Q: What does r2SCAN+SOC give for Ca2MgCo2 (space group Immm, #71)?
A: The calculated band-gap energy is 0.00 eV.

Task: estimate the DFT-HSE06 result for HfRe2S3Se2Te (space group Cm, #8) (biaxial ε∥ = -0.8%, (001) plane).
Answer: calculated band-gap energy 0.85 eV

Q: What does DFT-HSE06 give for InGa2BP4 (space group P1, #1)?
A: The average volume per atom is 19.3 Å^3/atom.

Q: What does MS-PBEl give for Hf2NbTe6 (space group P-31m, #162) (P-31m configuration, 67% heteroatomic pairs)?
A: The mean density of states in a window of roughly ±0.4 eV centred on EF is 0.514 states/eV per atom.

Task: estimate the DFT-PBEsol result for VTaMoIr (space group F-43m, #216).
Answer: incompressibility 271 GPa

Task: estimate the DFT-PBEsol result for CsKGa2Pb2 (space group P4mm, #99).
Answer: average volume per atom 33.9 Å^3/atom

Task: estimate the r2SCAN+rVV10 result for ZrPt2Se4Te2 (space group P3m1, #156).
Answer: E_f -0.72 eV atom⁻¹

Q: What does PBEsol+D3 give for Al2PAs (space group P3m1, #156)?
A: The average volume per atom is 21.4 Å^3/atom.

Q: What does r2SCAN+D3(BJ) give for C8H6N2O2Te4 (space group P-1, #2) (biaxial ε∥ = +1%, (010) plane)?
A: The distance from H to its farthest first-shell neighbor is 1.091 Å.

Task: estimate the r2SCAN+D3(BJ) result for NiNb2S4Se2 (space group C2/m).
Answer: average volume per atom 19.6 Å^3/atom

Task: estimate the DFT-PBEsol result for FeMnPt3Ni (space group P4mm, #99) (pressure: 4 GPa) (remark: not the ground state; doubtful).
Answer: MCA energy (positive for easy-axis anisotropy) 0.284 meV/atom and magnetocrystalline anisotropy energy density (positive for an easy axis) 3.498 MJ/m³

Q: What does DFT-r2SCAN give for Ga7N3As3Sb (space group Imm2, #44) (+1% axial strain in the [100] direction)?
A: The average volume per atom is 18.1 Å^3/atom.

Q: What does MGGAC give for Mn2Fe5Co (space group P4mm, #99)?
A: The mean density of states in a window of roughly ±0.2 eV centred on EF is 0.717 states/eV per atom, the spin polarization around the Fermi energy is 5.91 % and the maximum site-projected spin moment is 2.951 μB.

Task: estimate the PET-OMat-S (machine-learned potential) result for V2Ni5Pd5 (space group Pmmm).
Answer: incompressibility 181 GPa

Task: estimate the DFT-HSE06 result for BaCu2InSe3S (space group Cm) (-4.5% uniaxial strain along [010]).
Answer: mean density of states in a window of roughly ±0.2 eV centred on EF 0.324 states/eV per atom

Task: estimate the DFT-r2SCAN result for Sc4PtNi2Ge (space group R-3m, #166).
Answer: mean density of states in a window of roughly ±0.2 eV centred on EF 0.636 states/eV per atom, Voigt–Reuss–Hill shear modulus 41.03 GPa, Hill Young's modulus EH 110.4 GPa, C11 179.2 GPa, C12 95.96 GPa and C13 81.75 GPa

Task: estimate the DFT-PBEsol result for CsLi2Cl3 (space group P-4m2, #115) (in the CsLi2Br3 lattice).
Answer: Voigt–Reuss–Hill shear modulus 6.79 GPa, Hill Young's modulus EH 16.48 GPa, C11 23.25 GPa, C12 0.20 GPa and C13 5.47 GPa

Task: estimate the DD-RSH-CAM result for C8H12S4 (space group P-1, #2).
Answer: calculated Eg^dir 4.492 eV

Task: estimate the SCAN result for FrLiHgTe2 (space group I-4m2, #119).
Answer: average electron effective mass 0.11 m_e

Task: estimate the MGGAC result for Na2SnS2Te (space group Imm2, #44) (remark: doubtful).
Answer: harmonic average of the effective mass of holes over crystal directions 1.012 m_e

Task: estimate the DFT-HSE06 result for SrCaO2 (space group R-3m, #166).
Answer: unit-cell parameter a 3.525 Å, c-axis length 17.31 Å, calculated density 4.271 g/cm³, average nearest-neighbor distance 2.472 Å, shortest Sr–X distance (X in the first shell) 2.541 Å and distance from Sr to its farthest first-shell neighbor 2.541 Å

Q: What does DFT-PBEsol give for GdPt3Ge (space group P4mm)?
A: The E_f is -0.91 eV atom⁻¹.

Task: estimate the DFT-PBEsol result for MnFeGe (space group Pmmn, #59).
Answer: average volume per atom 12.6 Å^3/atom

Task: estimate the DFT-PBEsol result for TaNbRu4Co2 (space group Pmm2, #25).
Answer: E_f -0.17 eV atom⁻¹

Q: What does DFT-r2SCAN give for La3YLu2O9 (space group P3m1) (-2% biaxial strain in the (10-10) plane)?
A: The energy relative to the unstrained structure is 3.789 meV/atom and the mean in-plane normal stress in the tension-positive convention is -1.950 GPa.

Q: What does DFT-r2SCAN give for MgPd4Zn3 (space group P4/mmm)?
A: The incompressibility is 144 GPa.

Task: estimate the r2SCAN+rVV10 result for V2Mn3CoPb2 (space group R3m, #160).
Answer: average volume per atom 13.7 Å^3/atom

Q: What does DFT-HSE06 give for MgCd2Zn3Te6 (space group Cm, #8) (biaxial ε∥ = -0.75%, (010) plane)?
A: The calculated band-gap energy is 1.87 eV.

Task: estimate the HSE12s result for ZrWNbC3 (space group P3m1, #156).
Answer: calculated band-gap energy 0.00 eV

Q: What does DFT-HSE06 give for TaWCo9Cu (space group R3m, #160)?
A: The mean density of states in a window of roughly ±0.4 eV centred on EF is 0.260 states/eV per atom, the spin polarization around the Fermi energy is 16.82 % and the maximum site-projected spin moment is 1.969 μB.

Q: What does PBEsol+SOC give for CsUAuTe3 (space group Cmcm, #63)?
A: The mean density of states in a window of roughly ±0.4 eV centred on EF is 0.939 states/eV per atom, the maximum site-projected spin moment is 1.750 μB and the maximum on-site orbital magnetic moment (absolute value) is 2.717 μB.

Task: estimate the DFT-PBEsol result for YTi2N3 (space group I4/mmm, #139) (biaxial ε∥ = -1%, (001) plane) (remark: doubtful: the average over energy may be far from the value at the Fermi level itself, and can even change the other way).
Answer: mean density of states in a window of roughly ±0.2 eV centred on EF 0.396 states/eV per atom